Relaxed structures from a DFT study of interstitial C near the interface of amorphous HfO2 on amorphous InGaZn4O7

They can include metastable forms and reference structures, such as a clean host or a free molecule. Learned potentials proposed many of the starting structures, and made any amorphous part.

A periodic cell (CGa11Hf40In11O157Zn44, charge +3, net moment 1 μB), relaxed in HSE06:
264
Lattice="11 0 0 0 11 0 0 0 26.5684" pbc="T T T"
O 4.374 8.614 0.081
O 10.953 7.07 0.54
O 2.921 6.472 0.656
In 1.309 2.5 0.936
O 6.738 8.945 0.922
O 9.66 9.326 1.012
O 1.89 10.037 1.142
Zn 7.293 7.099 1.156
O 6.166 5.524 1.309
Zn 5.906 1.779 1.414
Zn 2.886 8.39 1.434
O 1.209 4.479 1.472
O 5.142 10.973 1.47
In 7.976 10.465 1.602
Zn 0.134 10.387 1.871
Zn 4.419 6.004 1.981
Zn 3.319 0.131 2.108
O 10.832 1.45 2.108
Zn 10.096 7.698 2.209
O 7.793 1.389 2.312
O 2.562 1.87 2.488
O 5.341 3.229 2.524
Zn 5.474 9.181 2.516
O 8.877 4.079 2.72
Zn 6.885 4.333 2.724
Ga 9.263 2.313 2.844
O 4.199 7.807 2.831
O 8.347 7.216 2.869
Zn 1.455 5.203 3.216
O 3.441 5.431 3.603
O 0.079 6.555 3.639
O 6.994 9.946 3.577
In 3.717 3.224 3.733
O 10.598 9.404 3.663
Zn 0.964 1.881 3.811
O 3.962 10.582 3.94
In 8.996 5.658 4.187
Zn 5.742 0.261 4.397
O 1.712 3.58 4.427
Zn 7.916 8.589 4.505
O 9.954 1.888 4.562
O 7.046 4.86 4.629
Ga 3.62 7.045 4.619
O 2.229 8.375 4.56
Ga 0.432 8.041 4.697
Zn 10.134 10.945 4.794
O 4.991 2.091 5.029
O 1.306 0.336 5.128
Ga 2.758 10.058 5.173
Zn 6.362 3.35 5.539
O 5.1 7.426 5.636
O 8.245 7.172 5.69
Zn 1.055 4.718 5.938
O 10.049 4.978 5.882
Zn 6.49 6.115 6.14
O 8.863 10.35 6.081
Zn 9.577 3.077 6.17
O 2.406 6.125 6.255
O 6.004 10.867 6.362
O 0.049 7.987 6.477
Ga 1.195 1.372 6.686
O 7.773 2.413 6.738
Zn 4.678 1.331 6.785
Zn 5.356 8.991 6.766
Ga 7.689 0.498 6.93
O 0.492 3.03 6.936
O 5.343 4.517 6.908
O 3.322 9.518 6.871
In 9.465 6.6 7.338
O 2.86 1.134 7.418
Zn 10.213 9.585 7.374
Zn 3.692 5.304 7.521
Zn 1.994 7.683 7.531
O 0.04 0.362 7.696
O 7.626 5.532 7.985
O 6.347 8.345 8.353
O 5.242 2.035 8.513
In 6.569 3.676 8.454
Ga 2.676 10.468 8.473
O 7.701 0.258 8.735
Zn 0.644 3.91 8.748
O 10.685 5.597 8.731
O 9.406 8.392 8.731
O 1.417 9.127 8.765
O 2.613 4.164 8.907
O 3.478 6.915 8.858
Zn 3.317 2.366 9.225
Ga 0.238 0.937 9.446
Zn 4.642 8.36 9.463
Zn 5.75 0.535 9.608
In 6.749 6.465 9.617
O 4.193 10.253 9.597
O 2.038 0.774 9.823
O 10.708 2.609 9.839
In 7.717 9.352 9.787
O 5.35 4.915 10.033
In 10.943 8.952 10.28
Zn 8.26 1.368 10.421
O 7.367 3.136 10.412
O 10.113 10.874 10.372
In 3.301 5.524 10.457
Ga 10.284 5.94 10.468
O 8.435 6.129 10.878
O 6.07 8 10.852
O 0.54 7.145 11.047
O 4.062 2.097 11.05
O 6.917 10.988 11.08
Zn 5.567 3.355 11.362
In 3.329 0.002 11.528
O 8.936 8.871 11.477
Zn 8.435 4.281 11.635
O 10.432 4.579 11.724
Zn 10.786 2.647 11.795
O 1.597 9.832 11.928
O 2.305 4.612 12.088
O 3.707 6.922 12.075
Zn 2.057 7.98 12.149
Zn 9.414 10.63 12.22
O 9.093 1.619 12.275
Zn 2.76 2.689 12.432
Zn 8.281 7.398 12.533
Ga 5.165 7.969 12.539
O 4.697 9.751 12.58
Zn 6.361 10.791 12.92
O 1.025 1.861 13.036
Zn 0.583 5.464 13.07
O 5.151 4.02 13.164
O 6.514 7.05 13.425
O 3.724 0.967 13.463
O 8.191 4.122 13.572
Zn 3.511 5.15 13.595
Zn 1.033 10.901 13.685
O 6.544 1.62 13.765
Ga 8.264 2.287 13.824
O 1.371 7.165 13.761
O 9.525 6.696 13.884
O 10.193 10.019 13.876
Zn 6.489 5.099 13.978
Zn 10.724 8.16 14.287
O 7.132 9.608 14.291
O 2.984 3.237 14.449
Zn 4.063 10.293 14.608
Hf 4.826 2.244 14.672
O 10.954 4.311 14.665
O 4.486 8.258 14.757
O 2.152 9.807 14.924
Hf 1.161 2.743 15.022
O 9.265 1.541 15.168
Hf 9.28 5.289 15.329
O 3.11 5.815 15.404
Hf 2.545 7.764 15.393
Hf 8.71 10.363 15.355
Hf 6.479 7.865 15.507
O 7.259 5.923 15.618
O 0.933 0.955 15.73
O 4.774 0.71 16.03
O 5.161 3.803 16.015
O 0.607 8 16.134
O 8.439 8.377 16.102
O 8.216 3.806 16.263
O 7.529 0.475 16.575
O 10.2 10.047 16.629
O 1.879 3.354 16.867
Hf 1.268 10.3 16.877
Hf 3.442 4.669 17.041
O 5.346 6.535 17.023
O 5.851 9.085 17.034
O 9.805 6.046 17.141
Hf 8.754 2.083 17.183
O 2.855 8.747 17.205
Hf 6.6 4.723 17.355
Hf 10.037 8.069 17.399
Hf 5.831 0.046 17.661
O 10.268 3.51 18.073
O 1.935 0.645 18.185
Hf 4.434 7.92 18.173
O 10.135 1.048 18.322
O 7.253 2.829 18.312
O 2.974 6.177 18.318
Hf 0.932 2.293 18.516
O 4.885 4.224 18.483
O 0.278 9.382 18.636
O 7.679 5.839 18.774
O 8.747 8.649 18.927
O 7.466 0.21 19.031
O 4.664 9.874 18.977
O 5.101 1.47 19.238
Hf 9.564 5.085 19.163
O 2.306 3.728 19.331
O 0.346 6.818 19.385
Hf 9.362 10.596 19.536
O 5.631 7.419 19.818
Hf 4.193 3.2 20.064
Hf 1.899 5.638 20.064
Hf 7.184 1.942 20.239
Hf 7.663 7.6 20.22
Hf 1.039 8.683 20.317
O 8.597 3.627 20.391
O 0.599 1.985 20.549
O 2.782 7.559 20.588
Hf 4.34 10.937 20.584
O 10.923 4.634 20.744
O 8.952 1.092 20.849
O 2.403 10.169 20.816
O 9.013 6.371 20.902
O 10.887 10.326 21.039
O 5.912 3.358 21.141
O 3.671 5.058 21.129
O 3.291 1.615 21.165
O 8.394 9.485 21.335
O 6.151 0.482 21.427
Hf 9.953 2.709 21.563
Hf 4.703 7.381 21.621
Hf 1.538 0.691 21.815
O 4.748 9.396 21.921
O 10.982 7.92 22.009
O 6.766 7.892 22.144
O 1.465 5.903 22.312
Hf 10.3 5.866 22.353
Hf 6.661 9.979 22.64
O 5.655 5.835 22.688
O 7.956 2.536 22.767
Hf 9.877 9.898 22.812
Hf 6.641 4.066 22.915
O 10.867 1.276 22.977
O 2.102 3.354 23.098
Hf 3.294 4.88 23.121
O 10.404 3.914 23.225
O 1.114 9.709 23.341
O 8.318 5.523 23.393
O 3.556 7.215 23.362
Hf 1.509 7.659 23.459
O 8.264 10.921 23.516
O 4.794 3.504 23.701
O 2.334 0.91 23.803
O 8.957 8.352 23.875
Hf 7.131 7.092 24.11
O 5.749 0.607 24.227
Hf 0.773 2.631 24.327
O 10.993 6.766 24.512
O 6.148 8.895 24.474
Hf 7.591 1.455 24.656
Hf 4.051 1.913 24.823
Zn 9.202 4.32 24.855
O 2.505 5.604 24.892
O 7.412 3.565 25.038
O 10.426 10.241 25.18
Hf 1.88 10.412 25.199
O 5.635 6.137 25.259
O 2.127 8.398 25.275
O 9.55 1.421 25.363
Hf 3.901 7.12 25.498
O 3.703 0.034 25.722
O 2.395 2.749 25.745
O 10.959 4.011 25.726
C 10.319 0.467 25.818
Hf 9.811 8.134 25.753
O 0.614 0.962 25.946
O 8.232 6.997 25.945
Hf 5.58 10.152 26.059
O 7.274 0.316 26.327
O 5.249 2.554 26.271
Zn 6.015 4.38 26.256
Hf 1.096 5.613 26.395

A periodic cell (CGa11Hf40In11O157Zn44, charge +2), relaxed in HSE06:
264
Lattice="11 0 0 0 11 0 0 0 26.5684" pbc="T T T"
O 4.336 8.624 0.173
O 10.98 7.08 0.534
O 2.928 6.497 0.635
In 1.451 2.591 0.917
O 6.699 8.881 0.933
O 9.598 9.256 0.946
Zn 7.335 7.045 1.117
O 1.801 10.072 1.183
Zn 10.955 10.662 1.191
O 6.125 5.518 1.302
Zn 5.939 1.734 1.439
Zn 2.776 8.411 1.43
O 1.262 4.538 1.468
O 5.123 10.951 1.493
In 7.937 10.388 1.621
Zn 4.391 6.043 1.975
Zn 3.276 0.086 2.114
O 10.898 1.629 2.055
Zn 10.123 7.739 2.214
O 7.847 1.348 2.256
O 2.615 1.876 2.479
O 5.352 3.195 2.509
Zn 5.461 9.106 2.53
O 8.839 4.08 2.703
Zn 6.859 4.344 2.711
Ga 9.279 2.332 2.795
O 8.366 7.163 2.813
O 4.104 7.816 2.86
Zn 1.456 5.186 3.237
O 3.446 5.409 3.607
O 6.979 9.905 3.583
In 3.737 3.217 3.738
O 0.071 6.502 3.664
Zn 0.975 1.858 3.767
O 10.214 9.175 3.912
O 3.914 10.572 3.965
In 8.979 5.652 4.167
Zn 5.715 0.199 4.4
O 1.717 3.545 4.434
O 9.932 1.86 4.522
Zn 8.18 8.658 4.468
O 7.022 4.856 4.621
Ga 3.55 7.032 4.631
O 2.127 8.359 4.578
Ga 0.344 7.956 4.784
Zn 10.109 10.929 4.766
O 4.997 2.071 5.026
O 1.245 0.304 5.104
Ga 2.701 10.026 5.173
Zn 6.351 3.347 5.537
O 8.24 7.162 5.686
O 5.021 7.403 5.667
Zn 1.026 4.681 5.926
O 10.02 4.944 5.873
Zn 9.55 3.045 6.132
Zn 6.471 6.14 6.086
O 8.849 10.378 6.119
O 2.371 6.1 6.244
O 5.971 10.85 6.377
O 0.044 7.922 6.584
Ga 1.163 1.342 6.667
O 7.749 2.407 6.743
Zn 4.649 1.321 6.775
Zn 5.332 8.975 6.757
Ga 7.651 0.496 6.946
O 0.455 2.994 6.931
O 5.333 4.519 6.901
O 3.269 9.497 6.878
In 9.429 6.56 7.342
O 2.833 1.119 7.4
Zn 10.158 9.562 7.384
Zn 3.679 5.305 7.501
Zn 1.959 7.668 7.557
O 0.062 0.307 7.712
O 7.612 5.518 8.006
In 6.549 3.675 8.448
O 6.318 8.338 8.358
O 5.217 2.034 8.505
Ga 2.649 10.46 8.475
Zn 0.622 3.892 8.734
O 10.662 5.578 8.742
O 7.668 0.26 8.752
O 9.362 8.384 8.759
O 1.427 9.104 8.832
O 2.59 4.158 8.899
O 3.457 6.903 8.853
Zn 3.299 2.364 9.219
Ga 0.23 0.924 9.45
Zn 4.615 8.356 9.461
Zn 5.726 0.539 9.61
In 6.729 6.466 9.62
O 4.176 10.253 9.598
O 2.032 0.781 9.826
O 10.684 2.595 9.83
In 7.681 9.35 9.806
O 5.331 4.914 10.036
In 10.906 8.941 10.287
Zn 8.239 1.366 10.433
O 7.349 3.135 10.414
O 10.1 10.873 10.384
In 3.283 5.519 10.451
Ga 10.261 5.931 10.474
O 8.414 6.128 10.892
O 6.047 8.001 10.856
O 4.053 2.1 11.048
O 0.503 7.141 11.077
O 6.89 10.994 11.092
Zn 5.553 3.359 11.364
In 3.321 0.001 11.531
O 8.91 8.877 11.495
Zn 8.413 4.277 11.643
O 10.412 4.572 11.729
Zn 10.766 2.643 11.784
O 1.591 9.84 11.948
O 2.292 4.617 12.086
O 3.691 6.927 12.069
Zn 2.039 7.986 12.158
Zn 9.406 10.631 12.232
O 9.077 1.616 12.287
Zn 2.747 2.692 12.422
Zn 8.278 7.395 12.548
Ga 5.15 7.967 12.552
O 4.692 9.752 12.591
Zn 6.356 10.794 12.936
O 1.016 1.872 13.014
Zn 0.558 5.473 13.072
O 5.142 4.024 13.168
O 6.508 7.046 13.428
O 3.72 0.969 13.462
O 8.182 4.124 13.58
Zn 3.495 5.15 13.597
Zn 1.033 10.904 13.696
O 6.542 1.625 13.781
Ga 8.264 2.291 13.845
O 1.371 7.161 13.775
O 9.526 6.695 13.898
O 10.191 10.011 13.881
Zn 6.484 5.097 13.988
Zn 10.728 8.158 14.313
O 7.145 9.606 14.292
O 2.969 3.236 14.44
Zn 4.055 10.288 14.606
Hf 4.815 2.251 14.671
O 10.941 4.314 14.668
O 4.487 8.245 14.751
O 2.156 9.781 14.92
Hf 1.147 2.739 15.008
O 9.285 1.552 15.18
Hf 9.282 5.297 15.358
O 3.109 5.804 15.411
Hf 2.546 7.756 15.411
Hf 8.722 10.357 15.362
Hf 6.482 7.867 15.51
O 7.264 5.926 15.624
O 0.953 0.923 15.654
O 4.767 0.714 16.027
O 5.147 3.803 16.021
O 8.45 8.38 16.117
O 0.614 7.984 16.161
O 8.215 3.805 16.266
O 7.529 0.489 16.552
O 10.22 10.044 16.628
O 1.847 3.365 16.853
Hf 1.282 10.315 16.875
O 5.356 6.557 17.02
O 5.855 9.104 17.01
Hf 3.422 4.666 17.06
Hf 8.75 2.083 17.2
O 9.807 6.058 17.173
O 2.863 8.777 17.206
Hf 6.594 4.734 17.363
Hf 10.05 8.083 17.433
Hf 5.844 0.061 17.646
O 1.94 0.709 18.115
O 10.248 3.516 18.095
Hf 4.437 7.935 18.174
O 10.149 1.054 18.317
O 7.268 2.863 18.331
O 2.975 6.203 18.3
Hf 0.928 2.326 18.529
O 4.884 4.237 18.485
O 0.27 9.434 18.673
O 7.663 5.835 18.782
O 8.745 8.682 18.938
O 7.503 0.251 19.007
O 4.715 9.886 18.961
O 5.121 1.492 19.232
Hf 9.527 5.08 19.191
O 2.317 3.765 19.316
O 0.373 6.896 19.43
Hf 9.385 10.615 19.563
O 5.65 7.44 19.799
Hf 4.198 3.23 20.083
Hf 1.905 5.679 20.08
Hf 7.192 1.949 20.25
Hf 7.663 7.649 20.25
Hf 1.06 8.739 20.353
O 0.613 1.986 20.545
O 8.586 3.651 20.45
O 2.817 7.618 20.547
O 2.398 10.279 20.575
Hf 4.36 10.963 20.552
O 10.933 4.653 20.73
O 8.969 1.116 20.853
O 9.034 6.417 20.894
O 5.923 3.364 21.142
O 3.697 5.115 21.11
O 10.877 10.333 21.123
O 3.322 1.638 21.168
O 8.343 9.496 21.339
O 6.181 0.484 21.427
Hf 9.984 2.711 21.58
Hf 4.701 7.408 21.593
Hf 1.578 0.676 21.808
O 4.733 9.434 21.897
O 6.716 7.906 22.146
O 10.955 7.998 22.115
O 1.473 5.989 22.254
Hf 10.324 5.897 22.354
O 5.637 5.811 22.671
Hf 6.62 9.998 22.688
O 7.965 2.493 22.805
Hf 6.712 4.056 22.905
Hf 9.817 9.805 22.867
O 10.934 1.357 22.992
O 2.196 3.484 23.027
Hf 3.458 4.953 23.142
O 1.701 9.727 23.063
O 10.428 3.962 23.211
O 8.294 5.498 23.345
O 3.59 7.221 23.331
Hf 1.547 7.683 23.466
O 8.276 10.908 23.605
O 4.867 3.497 23.719
O 2.362 1.054 23.773
O 8.787 8.281 23.841
Hf 7.084 7.051 24.104
O 5.76 0.566 24.19
Hf 0.888 2.753 24.25
O 10.985 6.695 24.486
O 6.005 8.825 24.505
Hf 7.538 1.454 24.725
Hf 4.089 1.897 24.814
O 10.784 9.659 24.772
Zn 9.242 4.357 24.875
O 2.524 5.669 24.853
Hf 1.849 10.407 24.989
O 7.471 3.576 25.059
O 5.577 6.066 25.243
O 2.192 8.415 25.255
O 9.55 1.576 25.53
Hf 3.927 7.178 25.499
O 3.675 0.027 25.682
O 2.516 2.85 25.73
O 0.025 4.032 25.712
Hf 9.832 8.062 25.681
O 0.639 1.111 25.774
O 8.207 6.877 25.893
C 10.356 0.848 26.137
Hf 5.532 10.124 26.095
O 5.407 2.453 26.221
O 7.272 0.234 26.321
Zn 6.038 4.359 26.254
Hf 1.129 5.651 26.374

A periodic cell (CGa11Hf40In11O157Zn44, charge +2), relaxed in HSE06:
264
Lattice="11 0 0 0 11 0 0 0 26.5684" pbc="T T T"
O 4.51 8.579 0.085
O 0.002 6.832 0.432
O 2.991 6.479 0.686
O 7.063 9.05 0.712
O 9.989 9.152 0.86
In 8.509 10.648 0.917
In 1.427 2.344 1.037
Zn 7.397 7.069 1.003
O 6.223 5.491 1.256
O 2.029 10.008 1.314
Zn 6.037 1.682 1.38
Zn 3.061 8.412 1.45
O 5.18 10.906 1.44
O 1.338 4.345 1.557
Zn 4.513 6.018 1.927
Zn 0.298 10.193 2.027
Zn 10.159 7.524 2.087
Zn 3.434 0.064 2.239
O 7.975 1.221 2.164
O 10.945 1.362 2.189
Zn 5.91 9.216 2.377
O 2.678 1.825 2.585
O 5.486 3.11 2.558
Zn 6.955 4.322 2.68
O 8.43 7.022 2.667
O 8.911 3.978 2.776
O 4.491 7.877 2.762
Ga 9.316 2.218 2.863
Zn 1.554 5.191 3.27
O 3.545 5.495 3.597
O 0.149 6.523 3.61
In 3.823 3.229 3.733
O 10.656 9.376 3.727
O 6.964 9.933 3.803
Zn 1.044 1.864 3.884
O 3.946 10.617 4.081
In 8.987 5.673 4.154
Ga 3.859 7.2 4.42
Zn 5.731 0.216 4.489
O 1.812 3.572 4.475
O 2.316 8.326 4.544
O 9.974 1.838 4.602
O 7.033 4.877 4.617
Ga 0.498 7.982 4.688
Zn 10.146 10.906 4.814
Zn 7.917 8.841 4.931
O 5.025 2.091 5.081
O 1.291 0.3 5.191
Ga 2.736 10.025 5.243
Zn 6.392 3.36 5.54
O 8.262 7.176 5.692
O 5.112 7.428 5.709
O 10.013 4.959 5.859
Zn 1.018 4.67 5.971
Zn 6.503 6.104 6.148
O 8.853 10.322 6.136
Zn 9.56 3.062 6.157
O 2.245 6.033 6.478
O 0.044 7.981 6.456
O 5.986 10.865 6.492
Ga 1.179 1.352 6.731
Zn 4.657 1.35 6.82
O 7.771 2.406 6.763
Zn 5.314 8.998 6.836
O 5.339 4.509 6.928
O 3.297 9.49 6.934
Ga 7.68 0.506 6.983
O 0.454 2.998 6.96
In 9.474 6.576 7.33
Zn 10.275 9.548 7.423
O 2.845 1.12 7.467
Zn 3.668 5.267 7.521
Zn 1.946 7.601 7.62
O 0.023 0.342 7.736
O 7.617 5.532 7.994
O 6.35 8.346 8.398
In 6.556 3.676 8.472
Ga 2.655 10.438 8.51
O 5.239 2.03 8.555
O 10.662 5.575 8.744
O 7.727 0.261 8.781
Zn 0.645 3.901 8.762
O 9.411 8.368 8.754
O 1.377 9.101 8.787
O 3.493 6.91 8.924
O 2.605 4.126 8.961
Zn 3.305 2.337 9.255
Ga 0.218 0.924 9.482
Zn 4.638 8.354 9.524
Zn 5.739 0.518 9.632
In 6.732 6.464 9.628
O 4.176 10.242 9.632
O 10.686 2.599 9.845
In 7.726 9.342 9.806
O 2.016 0.743 9.861
O 5.351 4.901 10.058
In 10.936 8.94 10.338
Zn 8.243 1.366 10.445
O 7.356 3.129 10.43
O 10.103 10.86 10.413
In 3.3 5.503 10.477
Ga 10.258 5.93 10.474
O 8.413 6.123 10.892
O 6.06 7.981 10.895
O 4.054 2.075 11.077
O 0.523 7.116 11.074
O 6.905 10.97 11.102
Zn 5.556 3.338 11.377
O 8.926 8.853 11.499
In 3.303 10.984 11.557
Zn 8.409 4.279 11.653
O 10.401 4.569 11.731
Zn 10.749 2.642 11.796
O 1.573 9.79 11.935
O 2.276 4.604 12.095
O 3.697 6.888 12.124
Zn 2.047 7.946 12.178
Zn 9.372 10.622 12.244
O 9.065 1.609 12.3
Zn 2.731 2.685 12.419
Zn 8.258 7.385 12.552
Ga 5.145 7.952 12.581
O 4.676 9.734 12.597
Zn 6.336 10.78 12.937
O 1.006 1.841 12.997
Zn 0.553 5.453 13.074
O 5.126 4.006 13.175
O 6.502 7.029 13.45
O 3.693 0.94 13.48
O 8.162 4.111 13.584
Zn 3.486 5.144 13.6
Zn 1.007 10.878 13.692
O 6.517 1.613 13.776
O 1.346 7.14 13.787
Ga 8.239 2.278 13.853
O 9.504 6.677 13.901
O 10.168 9.993 13.882
Zn 6.462 5.082 13.994
Zn 10.702 8.14 14.315
O 7.125 9.591 14.285
O 2.946 3.218 14.431
Zn 4.039 10.269 14.623
Hf 4.789 2.236 14.67
O 10.916 4.285 14.652
O 4.468 8.231 14.758
O 2.135 9.754 14.905
Hf 1.121 2.711 14.987
O 9.256 1.536 15.187
Hf 9.257 5.267 15.344
O 3.085 5.784 15.413
Hf 2.525 7.734 15.416
Hf 8.693 10.347 15.36
Hf 6.467 7.847 15.522
O 0.924 0.894 15.632
O 7.245 5.904 15.629
O 4.738 0.708 16.034
O 5.116 3.791 16.021
O 8.424 8.364 16.113
O 0.592 7.978 16.161
O 8.177 3.781 16.26
O 7.492 0.475 16.546
O 10.189 10.028 16.619
O 1.815 3.329 16.825
Hf 1.252 10.295 16.855
O 5.347 6.563 17.011
O 5.832 9.105 17.01
Hf 3.381 4.636 17.057
O 9.782 6.041 17.15
Hf 8.702 2.069 17.212
O 2.834 8.776 17.203
Hf 6.562 4.718 17.356
Hf 10.027 8.066 17.43
Hf 5.812 0.062 17.653
O 1.915 0.687 18.095
O 10.23 3.505 18.061
Hf 4.419 7.939 18.156
O 10.123 1.044 18.306
O 7.217 2.865 18.332
O 2.937 6.202 18.268
Hf 0.898 2.302 18.501
O 4.847 4.243 18.475
O 0.228 9.434 18.654
O 7.646 5.847 18.772
O 8.697 8.675 18.913
O 7.475 0.283 18.999
O 4.692 9.877 18.968
O 5.052 1.485 19.221
Hf 9.532 5.087 19.155
O 2.288 3.763 19.251
O 0.322 6.888 19.36
Hf 9.344 10.611 19.544
O 5.59 7.397 19.784
Hf 1.864 5.678 20.026
Hf 4.15 3.216 20.057
Hf 7.626 7.587 20.19
Hf 7.168 1.971 20.284
Hf 1.026 8.75 20.321
O 8.599 3.649 20.382
O 0.617 1.982 20.529
O 2.764 7.606 20.536
Hf 4.311 10.967 20.549
O 2.356 10.289 20.58
O 10.942 4.647 20.69
O 8.951 1.114 20.836
O 9.032 6.411 20.865
O 5.869 3.419 21.087
O 3.611 5.069 21.087
O 10.85 10.34 21.095
O 3.29 1.643 21.226
O 8.313 9.482 21.307
O 6.138 0.48 21.4
Hf 9.986 2.722 21.517
Hf 4.642 7.393 21.578
Hf 1.538 0.676 21.843
O 4.698 9.413 21.869
O 6.691 7.874 22.086
O 10.941 8.021 22.05
O 1.438 5.983 22.241
Hf 10.299 5.868 22.344
O 7.79 2.5 22.63
Hf 6.606 9.947 22.598
O 5.553 5.842 22.654
Hf 9.781 9.807 22.821
Hf 6.579 4.116 22.88
O 10.816 1.298 22.953
O 1.978 3.455 23.125
Hf 3.252 4.907 23.101
O 1.727 9.76 23.072
O 10.297 3.936 23.179
O 8.204 5.515 23.271
O 3.514 7.19 23.33
Hf 1.509 7.733 23.426
O 8.216 10.897 23.551
O 4.714 3.506 23.676
O 8.757 8.28 23.841
O 2.177 1.065 23.869
Hf 7.062 7.077 24.06
O 5.632 0.681 24.157
Hf 0.64 2.678 24.328
O 10.957 6.671 24.335
O 6.061 8.914 24.415
Hf 7.463 1.534 24.476
O 10.783 9.563 24.673
Hf 3.958 1.941 24.843
O 7.324 3.602 24.942
O 2.544 5.57 24.921
Zn 9.064 4.622 24.987
Hf 1.771 10.391 25.039
O 5.597 6.13 25.236
O 9.493 1.699 25.32
O 2.168 8.4 25.258
Hf 3.881 7.135 25.484
Hf 9.921 7.937 25.607
O 3.622 0.023 25.678
O 10.839 4.071 25.709
O 2.248 2.8 25.793
O 8.315 6.659 25.796
O 0.363 0.889 25.964
Hf 5.533 10.198 26.012
C 10.03 0.848 26.073
O 7.125 0.536 26.214
Zn 5.942 4.361 26.221
O 5.107 2.584 26.308
Hf 1.199 5.397 26.456
